Simulation summary

| crystal | symmetry | system | method | remark | result |
|---|---|---|---|---|---|
| polar orthorhombic (Pca21) HfO2 with La on 6.25% of the cation sites, Y on 6.25% of the cation sites and compensating vacancies on 3.12% of the O sites | - | stress-free, one quasi-random Hf28La2Y2O62 cell, single domain, axis 1 the long one and 3 along the polarization as counted from fluorite | HSE06 | not checked against measurements | elastic constant C11 341 GPa; elastic constant C22 388 GPa; elastic constant C33 389 GPa; elastic constant C23 132 GPa; elastic constant C13 108 GPa; elastic constant C12 138 GPa |
| ferroelectric orthorhombic ZrO₂ | - | B_{Zr} | DD-RSH-CAM | this method missed its lab check | trap level E_t − E_v (+/2+) 1.69 eV; trap depth E_c − E_t (+/2+) 4.78 eV; trap level E_t − E_v (-/+) 1.90 eV; trap depth E_c − E_t (-/+) 4.57 eV |
| reaction RuCp(CO)* → Ru(CO)* + (Cp)* on Ru(10-15) | - | - | RPBE//rev-vdW-DF2 | this method puts whole depositions too far uphill | ΔE_rxn (species adsorbed separately) 0.19 eV |
| GaN (wurtzite), Mg content 16.7% and Zr content 16.7% of cation sites | - | stress-free, one quasi-random Ga32Mg8Zr8N48 cell, uniform polarization reversal through the layered hexagonal structure | PBEsol | not checked against measurements | activation barrier for ferroelectric switching 211.2 meV per formula unit; energy difference between the reversed and initial states at fixed dopant positions -1.2 meV per formula unit; half of the polarisation reversal 2P_s along the c-axis 118.8 μC/cm2 |
| AlZr₃N | Cmcm | r2SCAN structure, axes a < c < b | PBEsol + Boltzmann transport with a constant mean free path | not checked against measurements | transverse orbital magnetoresistance Δρ/ρ at Bλ = 100 T nm (averaged over three axes) 1.3 %; transverse orbital magnetoresistance Δρ/ρ at Bλ = 1000 T nm (averaged over three axes) 44 %; three-axis-averaged longitudinal orbital magnetoresistance at Bλ = 100 T·nm 0.57 %; three-axis-averaged longitudinal orbital magnetoresistance at Bλ = 1000 T·nm 15 % |
| beta-Si3N4 | P63/m | N on Si's site, net spin 1 μB at charge -2 and 0 μB at charge -3 | DD-r2SCAN | from an extrapolated curve; such barriers missed their lab check, and real ones can be far lower | hole capture barrier E_b (classical, CCD, initial charge state q = -3) 1.76 eV |
| coherent interface of C54 TiSi2(001) with O-terminated α-quartz SiO2(0001) | - | matched at 1:1 surface cells, rotated by 0.1°, SiO2 strained by -2.9% and -3.4%, with a the shortest axis and c the longest | RPBE | the same calculation in r2SCAN missed its lab check; an idealized interface; the partner is strained, as a thick film wouldn't be; the bare oxygen-rich face may have a lower form | work of adhesion 4.97 J/m² |
| gas-phase reaction Zn(allyl)Me → ZnMe + allyl | - | - | a collision-limit estimate on CCSD(T)//PBE0-D3(BJ) | not checked against measurements; the program warned about an electronic state | log10 of the upper limit to the high-pressure-limit rate constant (s⁻¹) at 200 °C -11.0; log10 of the upper limit to the high-pressure-limit rate constant (s⁻¹) at 300 °C -6.0; log10 of the upper limit to the high-pressure-limit rate constant (s⁻¹) at 400 °C -2.5 |